r²SCAN+rVV10 with HSE06 band edges run on rhombohedral TlBiTe2(10-14)/tetragonal SnO2(100) heterojunction finished: conduction band discontinuity ΔEc (positive if higher in TlBiTe2) = 0.08 eV